Simulation summary

formula & symmetry & system & theory & remark & result \\
\hline
Mg$_2$Pd$_3$Sn$_3$ & P6$_3$/mcm & - & SevenNet-0 (machine-learned potential) & - & Hill-averaged shear modulus G$_H$ 19.24 GPa; VRH Young's modulus 53.70 GPa; C11 124.1 GPa; C12 83.80 GPa; C13 59.27 GPa; C33 122.2 GPa \\
Sn3PtS4Se4 & Pm & Bi substituting for Sn (next to 3 S and 3 Se), 1 in 6 & HSE06+D3(BJ) & - & calculated widest band gap in the vicinity of the Fermi level 0.306 eV; calculated energy of the lowest unoccupied state relative to the highest occupied state 0.000 eV \\
Cs$_2$MnF$_2$Cl$_4$ & I4/mmm & - & HSE06 & - & a-axis length 7.112 Å; unit-cell parameter c 10.38 Å; density ρ 3.165 g/cc; average nearest-neighbor distance ⟨d$_{NN}$⟩ 2.420 Å; minimum interatomic distance 1.793 Å \\
Ca$_2$PdH$_4$ & I4/mmm & (100) surface plane, thickness t = 7.0 Å & PBEsol & - & conduction band minimum below the vacuum level 3.3 eV \\
Ti$_5$TaRu$_6$ & Immm & (001) surface plane, thickness t = 6.5 Å & HISS & - & work function Φ 4.6 eV \\
YInIr$_2$O$_7$ & Imma & - & PBEsol & - & enthalpy of formation -1.7 eV/atom \\
CaMg$_2$Rh & Pnma & - & PET-MAD-S 1.6 (machine-learned potential) & without LO-TO splitting & highest phonon wavenumber at q = 0 (without LO–TO splitting) 301 1/cm \\
Mn$_2$Ag$_2$AlS$_6$ & - & slab cut parallel to the (010) plane, thickness t ≈ 10 Å (ordered-cell indices), O substitution at the outermost S sites & PBEsol & - & average nearest-neighbor distance ⟨d$_{NN}$⟩ 2.092 Å; thickness excluding van der Waals radii 8.355 Å; nearest-neighbour separation between a substitutional atom and the host film 1.768 Å \\